Computed values

Within ωB97M-V/C-PCM//B3LYP-D4 with no outer waters, the complexation reaction [Cu(H₂O)₄]⁺ + C₄H₅NO₄²⁻ → [Cu(C₄H₅NO₄)(H₂O)]⁻ + 3 H₂O in water (ligand, in any protonation state: iminodiacetate) (remark: the same calculation in ωB97M-V/SMD missed its lab check) is found to have a log₁₀ K_bind (25 °C) of 16.1. Within PBE0-D3(BJ)/SMD//B3LYP-D4 with 12 explicit outer waters, the aqueous-phase ligand exchange [Ni(HO₂)₂(H₂O)₄] + HO₂⁻ ⇌ [Ni(HO₂)₃(H₂O)₃]⁻ + H₂O (ligand, in any protonation state: peroxide) (remark: the same calculation in ωB97M-V/SMD missed its lab check; the method's mean absolute error on like measurements is 2.2 log units) is found to have a log₁₀ K_bind (25 °C) of 1.5. the reaction of [Pt(H₂O)₄]²⁺ with SO₄²⁻ in water to give [Pt(SO₄)(H₂O)₃] and H₂O (ligand, in any protonation state: sulfate) was studied in DLPNO-CCSD(T)/CBS//B3LYP-D4 plus ωB97M-V/SMD solvation with no outer waters (remark: the same calculation in ωB97M-V/SMD missed its lab check; the method's mean absolute error on like measurements is 9.5 log units), where its log₁₀ K_bind (25 °C) equals 17.6. the aqueous equilibrium [Cu(H2O)6]²⁺ + CN⁻ ⇌ [Cu(CN)(H2O)4]⁺ + 2 H2O (ligand, in any protonation state: cyanide) was studied in PBE0-D3(BJ)/SMD//B3LYP-D4 with 12 explicit outer waters (remark: the same calculation in ωB97M-V/SMD missed its lab check; the method's mean absolute error on like measurements is 2.2 log units), where its log₁₀ K_bind (25 °C) equals 13.2. Within ωB97M-V/C-PCM//B3LYP-D4 with no outer waters, the aqueous-phase conversion of [Fe(H₂O)₆]³⁺ to [Fe(C₂H₃O₃)(H₂O)₄]²⁺ by uptake of C₂H₃O₃⁻ and loss of 2 H₂O (ligand, in any protonation state: glycolate) (remark: the same calculation in ωB97M-V/SMD missed its lab check) is found to have a log₁₀ K_bind (25 °C) of 23.1. Within ωB97M-V/SMD//B3LYP-D4 with 12 explicit outer waters, the aqueous equilibrium [Ru(NH3)5(H2O)]²⁺ + NH3 ⇌ [Ru(NH3)6]²⁺ + H2O (remark: this method missed its lab check; the method's mean absolute error on like measurements is 1.8 log units) is found to have a log₁₀ K_bind (25 °C) of 4.9 and a standard free energy of reaction (ΔG°_r, 25 °C) of -27.8 kJ mol⁻¹. Within ωB97M-V/SMD//B3LYP-D4 with 12 explicit outer waters, the reaction of [Cu(H₂O)₆]²⁺ with H₂PO₄⁻ in water to give [Cu(H₂PO₄)(H₂O)₄]⁺ and 2 H₂O (ligand, in any protonation state: phosphate) (remark: this method missed its lab check; the method's mean absolute error on like measurements is 1.8 log units) is found to have a log₁₀ K_bind (25 °C) of 0.7 and a standard free energy of reaction (ΔG°_r, 25 °C) of -3.7 kJ mol⁻¹. the substitution of C₂H₃O₂⁻ for H₂O in aqueous [Fe(H₂O)₆]³⁺ to form [Fe(C₂H₃O₂)(H₂O)₅]²⁺ (ligand, in any protonation state: acetate) was studied in ωB97M-V/SMD//B3LYP-D4 with no outer waters (remark: this method missed its lab check; the method's mean absolute error on like measurements is 8.1 log units), where its log₁₀ K_bind (25 °C) equals 15.6 and its standard free energy of reaction (ΔG°_r, 25 °C) equals -89.3 kJ mol⁻¹. the reaction [Ga(H₂O)₆]³⁺ + CH₅N ⇌ [Ga(CH₅N)(H₂O)₅]³⁺ + H₂O in aqueous solution (ligand, in any protonation state: methylamine) was studied in r²SCAN-D4/SMD//B3LYP-D4 with 12 explicit outer waters (remark: the same calculation in ωB97M-V/SMD missed its lab check; the method's mean absolute error on like measurements is 1.9 log units), where its log₁₀ K_bind (25 °C) equals 6.2. the aqueous equilibrium [Ce(H2O)8]³⁺ + SO4²⁻ ⇌ [Ce(SO4)(H2O)7]⁺ + H2O (ligand, in any protonation state: sulfate) was studied in ωB97M-V/SMD//B3LYP-D4 with 12 explicit outer waters (remark: this method missed its lab check; the method's mean absolute error on like measurements is 1.8 log units), where its log₁₀ K_bind (25 °C) equals 5.1 and its standard free energy of reaction (ΔG°_r, 25 °C) equals -29.0 kJ mol⁻¹. Within r²SCAN-D4/SMD//B3LYP-D4 with 12 explicit outer waters, the aqueous binding of C₂O₄²⁻ to [Ca(H₂O)₈]²⁺ yielding [Ca(C₂O₄)(H₂O)₆] + 2 H₂O (ligand, in any protonation state: oxalate) (remark: the same calculation in ωB97M-V/SMD missed its lab check; the method's mean absolute error on like measurements is 1.9 log units) is found to have a log₁₀ K_bind (25 °C) of 5.1. Within LC-ωPBE-D3(BJ)/SMD//B3LYP-D4 with no outer waters, the aqueous equilibrium [Y(H2O)8]³⁺ + NO3⁻ ⇌ [Y(NO3)(H2O)7]²⁺ + H2O (ligand, in any protonation state: nitrate) (remark: the same calculation in ωB97M-V/SMD missed its lab check; the method's mean absolute error on like measurements is 8.8 log units) is found to have a log₁₀ K_bind (25 °C) of 0.7. Within LC-ωPBE-D3(BJ)/SMD//B3LYP-D4 with no outer waters, the aqueous-phase ligand exchange [Cu(C₃H₄N₂)(OH)] + C₃H₃N₂⁻ ⇌ [Cu(C₃H₃N₂)₂]⁻ + H₂O (ligand, in any protonation state: imidazole) (remark: the same calculation in ωB97M-V/SMD missed its lab check; the method's mean absolute error on like measurements is 8.8 log units) is found to have a log₁₀ K_bind (25 °C) of 7.4. the aqueous equilibrium [Sn(H2O)5]²⁺ + C2H3N3 ⇌ [Sn(C2H3N3)(H2O)3]²⁺ + 2 H2O (ligand, in any protonation state: 1,2,4-triazole) was studied in ωB97M-V/C-PCM//B3LYP-D4 with no outer waters (remark: the same calculation in ωB97M-V/SMD missed its lab check), where its log₁₀ K_bind (25 °C) equals 1.2. Within LC-ωPBE-D3(BJ)/SMD//B3LYP-D4 with no outer waters, the aqueous-phase substitution reaction [Au(H₂O)₂]⁺ + C₆H₅N₃ → [Au(C₆H₅N₃)(H₂O)]⁺ + H₂O (ligand, in any protonation state: benzotriazole) (remark: the same calculation in ωB97M-V/SMD missed its lab check; the method's mean absolute error on like measurements is 8.8 log units) is found to have a log₁₀ K_bind (25 °C) of 10.8. Within LC-ωPBE-D3(BJ)/SMD//B3LYP-D4 with no outer waters, the aqueous-phase reaction [Zn(H₂O)₆]²⁺ + C₂H₇NO → [Zn(C₂H₇NO)(H₂O)₄]²⁺ + 2 H₂O (ligand, in any protonation state: ethanolamine) (remark: the same calculation in ωB97M-V/SMD missed its lab check; the method's mean absolute error on like measurements is 8.8 log units) is found to have a log₁₀ K_bind (25 °C) of 8.2.